## Ni3Si in Pm-3m, I trapped at a vacancy of Si, I next to 12 Ni, including the vacancy's formation, I taken from HI with release of H2, removed Si referred to the pure element
PBEsol on rescaled r²SCAN geometries results
remark: not checked against measurements
energy of solution ΔE_sol (ZPE not included): 4.24 eV
E_sol incl. r2SCAN ZPE: 4.26 eV

## WN in Pm-3m, interstitial Hf
RPBE on r²SCAN geometries results
remark: not checked against measurements
dissolution energy of Hf, referenced to bulk Hf: -1.01 eV

## tantalum carbide (TaC) in Fm-3m, cubic, He trapped at a vacancy of C, He coordinated by 3 Ta and 3 C, vacancy formation energy included, He referenced to He gas and removed C to elemental C
PBEsol on rescaled r²SCAN geometries results
remark: not checked against measurements
energy of solution ΔE_sol (ZPE not included): 4.17 eV
E_sol incl. r2SCAN ZPE: 4.25 eV

## titanium monosilicide (TiSi) in Pnma, orthorhombic, tin on the silicon site, rich limits from the elemental reference phases or the onset of spontaneous vacancy formation, neglecting secondary compound phases
RPBE on r²SCAN geometries results
remark: not checked against measurements
Sn impurity formation energy in the Ti-rich limit, referenced to bulk Sn: 0.47 eV
Sn impurity formation energy in the Si-rich limit, referenced to bulk Sn: 1.95 eV

## added nickel atom in amorphous SiO2 with OH/Si = 1/6, net charge +1, Fermi energy at midgap, cell average over ground-state sites
DD-PBE0 on r²SCAN geometries results
remark: not checked against measurements; the glass is a bond-switching model
dissolution energy with respect to a free Ni atom: -2.60 eV

## an extra Ir atom in hydrogenated amorphous silicon carbide (SiC:H) with 42% H, charge +1, Fermi level at mid-gap, mean over cells' lowest sites
HSE06 on r²SCAN geometries results
remark: not checked against measurements; the glass is a bond-switching model
dissolution energy with respect to a free Ir atom: -4.86 eV

## TiSi2 in Fddd, V on Ti's site
RPBE on r²SCAN geometries results
remark: not checked against measurements
solution energy of V relative to bulk V and bulk Ti: 0.28 eV

## RuAl in Pm-3m, La on Ru's site
optB86b-vdW on r²SCAN geometries results
remark: not checked against measurements
solution energy of La relative to bulk La and bulk Ru: 2.76 eV